First-principles data

Calculations on OsBr<sub>5</sub> (P-1) with r²SCAN+rVV10 shifted to the HSE06 gap yield a refractive index at long wavelengths of 2.92, an electronic permittivity of 8.52, a refractive index at 589 nm of 2.88, a birefringence at long wavelengths of 0.321, a birefringence at 589 nm of 0.353 and an onset of direct absorption at 1 per μm of 1.40 eV. With r²SCAN+rVV10, we obtain for ZrPu<sub>3</sub>K<sub>4</sub>Se<sub>8</sub> (R-3m) a volume of 29.0 Å³/atom. With r2SCAN, we obtain for Nb<sub>3</sub>PTe<sub>3</sub> (P6<sub>3</sub>/m) a field gradient Vzz (Te) of -15.4 ×10²¹ V/m² and a field gradient's asymmetry (Te) of 0.17. Calculations on AlHg<sub>2</sub>AgTe<sub>4</sub> (I-42m) with r²SCAN+rVV10 yield a shear modulus of 14.9 GPa, a Young's modulus of 40.3 GPa, a Poisson ratio of 0.35, a density of 6.70 g/cm³, a hydrostatic bulk modulus of 46.2 GPa and a universal anisotropy index of 0.98. With r2SCAN, we obtain for Ag<sub>2</sub>BaF<sub>8</sub> (I-4) a distance to the next valence band of 0.00 eV. Calculations on Hg2GeS4 (I-42m) with r²SCAN+rVV10 yield a volume of 24.7 Å³/atom. With r2SCAN, we obtain for Zn<sub>3</sub>Ag<sub>2</sub>Ni (Cmmm) a width of hyperbolic range of 0.00 eV and a mean interband ε2 from 800 to 2500 nm of 15. Calculations on AuF4 (Fdd2) with r2SCAN yield a mean electron mass of 8.20 m_e. Calculations on MoTa<sub>2</sub>Ti (P4/mmm) with r2SCAN yield a resistivity times mean free path along worst axis of 15.0 ×10⁻¹⁶ Ω m². With r2SCAN, we obtain for LaRhCuSi2 (I-4m2) a reflectance (450 nm) of 37 %, a reflectance (550 nm) of 41 %, a reflectance (633 nm) of 46 % and a reflectance (650 nm) of 48 %. Calculations on RhNb<sub>2</sub>Te<sub>6</sub> (C2/m) with r²SCAN+rVV10 yield a reflectance (450 nm) of 41 %, a reflectance (550 nm) of 39 %, a reflectance (633 nm) of 40 % and a reflectance (650 nm) of 41 %. Calculations on NiMo<sub>2</sub>WB<sub>3</sub> (Cmcm) with r2SCAN yield an electrons per atom (filled shells, W 5d) of 4.8, a band centre from the Fermi level (filled shells, W 5d) of -4.10 eV, an electrons per atom (filled shells, Mo 4d) of 5.2, a band centre from the Fermi level (filled shells, Mo 4d) of -3.67 eV, an electrons per atom (filled shells, Ni 3d) of 8.7 and a band centre from the Fermi level (filled shells, Ni 3d) of -2.97 eV. With r2SCAN, we obtain for BiPd<sub>4</sub>BaAs<sub>2</sub> (P4/mmm) (remark: metallic, and in good metals electrons carry most of the heat) a bulk over shear modulus of 4.68, a longitudinal sound speed of 3.30 km/s, a transverse sound speed of 1.35 km/s, a mean sound speed of 1.52 km/s, a Debye temperature of 161 K and a minimum lattice thermal conductivity of 0.42 W/(m K). Calculations on ZrMn2Ni9 (P4/mmm) with r2SCAN yield an electrons per atom (filled shells, Zr 4d) of 3.3, a band centre from the Fermi level (filled shells, Zr 4d) of -3.17 eV, an electrons per atom (filled shells, Mn 3d) of 5.7, a band centre from the Fermi level (filled shells, Mn 3d) of -2.60 eV, an electrons per atom (filled shells, Ni 3d) of 8.8 and a band centre from the Fermi level (filled shells, Ni 3d) of -2.09 eV. With r²SCAN+rVV10, we obtain for antifluorite Rb2S (Fm-3m) a bulk modulus of 19 GPa. Calculations on C<sub>7</sub>H<sub>7</sub>FN<sub>2</sub>S (P2<sub>1</sub>/c) with r²SCAN+rVV10 yield a calculated band gap of 3.66 eV. With r2SCAN, we obtain for Al<sub>2</sub>Au<sub>2</sub>Sr (I4/mmm) a shear modulus of 20.7 GPa, a Young's modulus of 56.8 GPa, a Poisson ratio of 0.37, a density of 8.17 g/cm³, a hydrostatic bulk modulus of 72.6 GPa and a universal anisotropy index of 0.86. Calculations on Ta2Co2GaSb (I-42d) with r2SCAN yield a hole mass (in the ab plane) of 0.83 m_e and a hole mass (along c) of 1.7 m_e. Calculations on Ba<sub>2</sub>Mn<sub>2</sub>TiSi<sub>2</sub>O<sub>13</sub>P (P-1) with r²SCAN+U yield a site moments (Ti) of 0.04 μB. Calculations on Zn<sub>3</sub>Mn (P6<sub>3</sub>/mmc) with r2SCAN yield a site moments (Mn) of 3.75 μB and a site moments (Zn) of -0.05 μB. Experiment gives Zn3Mn (α) an ordered moment of 2.5 μB (for Mn, neutron diffraction). Calculations on C<sub>14</sub>H<sub>32</sub>Gd<sub>2</sub>O<sub>28</sub> (P-1) with r²SCAN+rVV10 shifted to the HSE06 gap yield an onset of direct absorption at 1 per μm of 6.14 eV, a calculated onset above band gap of 0.44 eV, an onset of direct absorption at 10 per μm of 6.72 eV, a direct absorption at 589 nm of 0.00 per μm and an efficiency of an ideal solar cell 0.5 μm thick by direct absorption of 0.0 %. With r2SCAN, we obtain for Pt<sub>6</sub>Ni<sub>2</sub>Co (Fmmm) a states at the Fermi level per eV per atom of its element (Co 3d) of 1.00, a states at the Fermi level per eV per atom of its element (Ni 3d) of 1.01 and a states at the Fermi level per eV per atom of its element (Pt 5d) of 0.54. With r2SCAN, we obtain for CuYCaS<sub>3</sub> (Pnma) an electrons per atom (filled shells, Y 4d) of 1.9, an electrons per atom (filled shells, Cu 3d) of 9.7, a band centre from the valence band top (filled shells, Cu 3d) of -1.95 eV, an electrons per atom (filled shells, S 3p) of 5.0 and a band centre from the valence band top (filled shells, S 3p) of -3.00 eV. With r²SCAN+rVV10, we obtain for UNaK<sub>2</sub>Se<sub>4</sub> (P2/m) a distance to the next valence band of its spin of 0.06 eV.